Task: estimate the r²SCAN result for the Vac_{Ge}⁰ defect (site 7 of 10) in Ge5Si2 (Cm) (42-atom cell).
Answer: average nearest-neighbor outward relaxation at the defect site -0.216 angstrom and largest displacement of a host atom 0.276 angstrom

Q: What does r²SCAN give for a neutral C vacancy (next to 1 Ge and 3 Si) in GeSi3C (Cm) (40-atom cell)?
A: The average nearest-neighbor outward relaxation at the defect site is -0.284 angstrom and the largest displacement of a host atom is 1.666 angstrom.

Q: What does r²SCAN give for the Hf_{Pd}⁰ defect (site 2 of 5) in AgHfPd14 (P4/mmm) (32-atom cell)?
A: The average nearest-neighbor outward relaxation at the defect site is -0.016 angstrom and the largest displacement of a host atom is 0.022 angstrom.

Q: What does r²SCAN give for the Vac_{Ge}⁰ defect (site 4 of 5) in ordered Sn0.375Ge0.625 (Cm) (32-atom cell)?
A: The average nearest-neighbor outward relaxation at the defect site is -0.587 angstrom and the largest displacement of a host atom is 2.031 angstrom.